DFT results

According to DFT (r2SCAN), a substitutional O impurity at the N site (next to 2 Nb and 4 Ta) in orthorhombic Ta2NbN3 (space group Amm2) (sublattice concentration 1/15) has a density of states within about 0.4 eV of the Fermi level of 0.091 states/eV per atom.
According to rev-vdW-DF2, Se substituting for Cl in WZrSb2Cl2 (space group P-6m2) (25% Se) has a density of states within about 0.4 eV of the Fermi level of 0.615 states/eV per atom.
According to DFT-PBEsol, a substitutional Ta impurity at the Mo site in cubic MoRu2Al (space group Fm-3m) (sublattice concentration 1/8) (remark: doubtful) has a density of states within about 0.4 eV of the Fermi level of 0.668 states/eV per atom.
At the DFT-PBEsol level, full-Heusler Ni2MnSn shows a density of states within about 0.4 eV of the Fermi level of 0.652 states/eV per atom, a spin polarisation near the Fermi level of -26.17 % and a largest spin moment on one atom of 3.464 μB.
According to DFT-PBE, a neutral Au-on-Pd antisite defect in L12 PdAu3 (32-atom supercell) has a density of states within about 0.4 eV of the Fermi level of 0.351 states/eV per atom.
According to DFT-PBEsol, Zr2AlC MAX phase (space group P63/mmc) has a density of states within about 0.4 eV of the Fermi level of 0.411 states/eV per atom.
According to DFT (LDA), a neutral B-site vacancy (site 2 of 2) in orthorhombic VMoB4 (space group Pmmm) (24-atom supercell) has a density of states within about 0.4 eV of the Fermi level of 0.392 states/eV per atom.
At the DFT (r2SCAN) level, a substitutional Al impurity at the Si site (site 5 of 11) in trigonal PbSi11 (space group P3m1) (sublattice concentration 1/44) shows a density of states within about 0.4 eV of the Fermi level of 0.064 states/eV per atom.
At the DFT-PBEsol level, a substitutional Ag impurity at the Pd site (8-fold site) in hexagonal CaPd5 (space group P6/mmm) (sublattice concentration 1/30) shows a density of states within about 0.4 eV of the Fermi level of 0.800 states/eV per atom.
At the vdW-DF-cx level, monoclinic MoAlB (space group C2/c) shows a density of states within about 0.4 eV of the Fermi level of 0.231 states/eV per atom.
According to DFT-PBEsol, Ni substituting for Co (site 3 of 4) in Ti2NbCo9 (space group Cmmm) (5.56% Ni) has a density of states within about 0.4 eV of the Fermi level of 1.283 states/eV per atom.
According to DFT-PBE, monoclinic Pd2Co3 (space group C2/m) has a density of states within about 0.4 eV of the Fermi level of 1.035 states/eV per atom, a spin polarisation near the Fermi level of -68.24 % and a largest spin moment on one atom of 1.962 μB.
According to DFT-PBEsol, orthorhombic PtAgCuIn (space group Pmmm) has a density of states within about 0.4 eV of the Fermi level of 0.356 states/eV per atom.
At the SCAN level, orthorhombic Au4In4SnSb3 (space group Amm2) shows a density of states within about 0.4 eV of the Fermi level of 0.357 states/eV per atom.
At the DFT-PBEsol level, triclinic TaNbW2Si8 (space group P-1) shows a density of states within about 0.4 eV of the Fermi level of 0.249 states/eV per atom, a shear modulus (Hill average) of 170.2 GPa, a Young's modulus (Hill average) of 401.4 GPa, a highest zone-centre vibration of the computed cell of 402.8 cm⁻¹, an energy of mixing from TaWSi4 and NbWSi4 in the C2/m structure of -0.240 meV/atom and a Poisson's ratio (Hill average) of 0.179.
According to r²SCAN+rVV10, monoclinic Mg5In2 (space group C2/m) has a density of states within about 0.4 eV of the Fermi level of 0.332 states/eV per atom.
At the DFT (r2SCAN) level, a neutral N interstitial defect in rhombohedral Mg4InSb (space group R-3m) (24-atom supercell) shows a density of states within about 0.4 eV of the Fermi level of 0.188 states/eV per atom.
At the TPSS level, a neutral Nb-site vacancy in δ-NbH2 (48-atom supercell) shows a density of states within about 0.4 eV of the Fermi level of 0.374 states/eV per atom.
At the DFT-PBE level, a neutral monovacancy in body-centered cubic Ta (32-atom supercell) shows a density of states within about 0.4 eV of the Fermi level of 1.220 states/eV per atom.
At the DFT (r2SCAN) level, a substitutional N impurity at the O site (site 1 of 8) in monoclinic MoCr3O8 (space group Pm) (x_N = 12.5%) shows a density of states within about 0.4 eV of the Fermi level of 0.234 states/eV per atom, a spin polarisation near the Fermi level of 83.58 %, a net spin moment of the cell of 6.999 μB and a largest spin moment on one atom of 2.141 μB.
According to DFT (LDA), a neutral B-site vacancy (site 2 of 3) in tetragonal LaB12Pb (space group P4/mmm) (28-atom supercell) has a density of states within about 0.4 eV of the Fermi level of 0.145 states/eV per atom.
According to DFT (r2SCAN), W substituting for Mo in double perovskite Ba2FeMoO6 (space group Fm-3m) (1 in 4) has a density of states within about 0.4 eV of the Fermi level of 0.191 states/eV per atom, a spin polarisation near the Fermi level of -99.51 %, a net spin moment of the cell of 16 μB and a largest spin moment on one atom of 3.890 μB.
At the DFT (r2SCAN) level, monoclinic Pd2TeS3 (space group P2_1) shows a density of states within about 0.4 eV of the Fermi level of 0.565 states/eV per atom.
According to rev-vdW-DF2, a neutral S vacancy (next to 3 Hf) in HfNbS4 (space group P-3m1) (24-atom cell) has a density of states within about 0.4 eV of the Fermi level of 0.527 states/eV per atom.